Simulation summary

crystal  symmetry  case  theory  remark  net spin moment of the cell [μB]  largest spin moment on one atom [μB]
diamond cubic Si  Fd-3m  Cl substituting for Si, 1 in 32  DFT-r2SCAN  doubtful: the moment doesn't fit the electron count, so bands are partly filled on this k-mesh  0.555  0.055